formula, symmetry, case, functional, remark, result
nitrogen-vacancy–sulfur complex near the interface of Si3N4-capped polar GaN, -, "1.2 Å deep in a-Si3N4 on Ga-face GaN (0001), interface 1", DFT-HSE06, one site in one model; not checked against measurements, "passivation reaction energy (negative if exothermic) exchanging atoms with orthorhombic S8 (Fermi level at mid-gap of GaN) -2.52 eV; passivation reaction energy (negative if exothermic) from H2S, releasing H2 (Fermi level at mid-gap of GaN) -2.10 eV"
HCOOH adsorbate on Ru(10-15) predosed with 1.2 dmpd per square nanometre, -, "1.69 nm² cell, dmpd: 2,4-dimethylpentadienyl", rev-vdW-DF2, -, "shortest interfacial O–Ru bond, adsorbate O to surface Ru 2.03 Å; shortest interfacial C–Ru bond, adsorbate C to surface Ru 2.13 Å; longest O–C bond in the adsorbed species 1.45 Å; C–H bond distance in the adsorbate 1.10 Å; O–H bond distance in the adsorbate 0.98 Å"
polar orthorhombic (Pca21) ZrO2 with Zn on 3.12% of the cation sites and compensating vacancies on 1.56% of the O sites, -, "(001) film at -2% biaxial strain, one quasi-random Zr31ZnO63 cell, uniform polarization reversal with the polar and spacer layers swapping roles", DFT-PBEsol, the same calculation in r2SCAN+rVV10 missed its lab check; real films switch at far lower fields, "intrinsic E_c from the steepest slope of the path (forward) 9.0 MV/cm; intrinsic switching field from the maximum slope of the energy path, backward 6.9 MV/cm"
MoP, P-6m2, "Ti on Mo's site, rich limits set by the pure elements or spontaneous vacancies, ignoring other compounds", RPBE on r²SCAN geometries, not checked against measurements, "Ti impurity formation energy in the Mo-rich limit, referenced to bulk Ti -0.87 eV; Ti impurity formation energy in the P-rich limit, referenced to bulk Ti -2.13 eV"
ordered In0.25Al0.75As, P-43m, "interstitial Ti atom (Ti(i)), ordered alloy, under the most favorable growth conditions for the defect, Δμ_Ti = -1.36 eV relative to the elemental phase", r²SCAN with HSE06 band edges, a lower state may be missing; not checked against measurements, formation energy in the +2 charge state with the Fermi level at the valence band maximum 0.98 eV; formation energy in the +1 charge state with the Fermi level at the valence band maximum 1.66 eV; defect formation energy with E_F halfway between the VBM and CBM 2.74 eV
amorphous InZnO_x (In/Zn = 1/2), -, "O atom (bonded to 4 Zn; to 5 Zn without the defect; 3.21 Å from the defect) at interstitial H (charge -1; as a hydroxyl; nearest metals Zn at 2.2 Å, Zn at 2.2 Å, Zn at 2.6 Å, In at 2.7 Å and In at 2.9 Å)", DFT-r2SCAN, "not checked against measurements; a learned potential made the glass; it may ionize in a larger cell; metals trap two of the electrons, and in HSE06 such forms are almost never as stable as charge +1; without the cell's charged background, about 0.2 eV higher per unit of positive charge; with the core hole its sign may differ", "O 1s binding energy shift in the initial-state approximation, relative to the O mean in the pristine film -0.43 eV; initial-state chemical shift of the O 1s XPS binding energy from the same atom's defect-free value -0.42 eV"
O interstitial in 3:2:1 (In:Ga:Zn) amorphous In-Ga-Zn oxide, -, averaged across sites, HISS, a learned potential made the glass; not checked against measurements; it may sooner change its charge at most sites; a lower hop is often missed, "lowest single-hop barrier (charge 0, the O-O bond passes to another pair of O) 1.78 eV"
AlN, -, "Ga–Y defect pair (Ga(Al)–Y(Al)), charge +1, spin 1/2, about C1 symmetry, nucleus: Al with 4 N at 1.85 to 1.91 Å, 1.91 Å from the atom with the most spin", PBEsol on HSE06 geometries, -, quadrupole coupling constant C_Q(²⁷Al) 6.07 MHz; N↑ − N↓ in the atom's Voronoi cell -0.001 electrons
interstitial Na near the interface of SiO2 on Si3N4, -, "4.4 Å into the amorphous Si3N4 from interface 2, bonded to 4 N at charge +1, bonded to 4 N at charge -1", HISS, one site in one model; the same calculation in HSE06 missed its lab check, U_eff (q = 0) -1.29 eV
α-cristobalite SiO2(101) with 4.9 single silanols per nm², -, "those unreacted O-H bonds that were held in place (5 per cell) around the step O-MoCl4* + N2H4 → O-MoCl3(NHNH2)* + HCl (earlier: MoCl5 binds at O-H and loses Cl as HCl), 1.6 nm² cell", finite-field PBEsol, not checked against measurements; each bond is taken as a local mode, "sum of the infrared intensities of their stretching vibrations before the step, for light polarized along the surface normal 46 km/mol"
"(Zn, W) co-doped monoclinic Hf0.5Zr0.5O2 (P21/c) with 3.12% Zn and 3.12% W on the cation sites", -, "σ = 0, single SQS configuration, Hf15Zr15ZnWO64", r²SCAN+rVV10, not checked against measurements, "pseudocubic lattice parameter, shortest axis 5.099 Å; median of the three pseudocubic lattice parameters 5.197 Å; longest edge of the pseudocubic cell 5.264 Å"
added nitrogen atom in amorphous Ti35Si22N43, -, "averaged over cells, tunneling neglected", r²SCAN + harmonic transition-state theory, "not checked against measurements; a most stable site has a host atom moved to another place, and a lower one may have been missed; exchange with the host's own atoms wasn't searched, and may be easier; for H in metallic glasses such barriers are mostly above the measured ones; a learned potential made the glass; may be off by several orders of magnitude", log₁₀[D(25 °C)/(m²/s)] -49.0; log₁₀[D(100 °C)/(m²/s)] -40.5; log₁₀[D(400 °C)/(m²/s)] -25.3